[r2SCAN+U+rVV10] Ag3Mn2Br8 (space group C2/m, No. 12): electrons per atom (filled shells, Ag 4d) = 9.8, band centre from the Fermi level (filled shells, Ag 4d) = -2.67 eV, electrons per atom (filled shells, Mn 3d) = 5.2, band centre from the Fermi level (filled shells, Mn 3d) = -3.55 eV, electrons per atom (filled shells, Br 4p) = 5.5, band centre from the Fermi level (filled shells, Br 4p) = -2.46 eV
[r2SCAN] SrAlSi (space group P-6m2, No. 187): plasma frequency = 4.00 eV, rms Fermi velocity = 6.28 ×10⁵ m/s, resistivity times mean free path = 19.8 ×10⁻¹⁶ Ω m², lowest plasma frequency = 3.23 eV, highest plasma frequency = 4.33 eV, resistivity times mean free path along best axis = 17.1 ×10⁻¹⁶ Ω m²